compound, symmetry, theory, result
Pb2CrWO6, Fm-3m, TASK, net magnetic moment 0.21 μB per atom
PtV2SnS8, P2/m, HSE06+D3(BJ), volume 18.3 Å³ per atom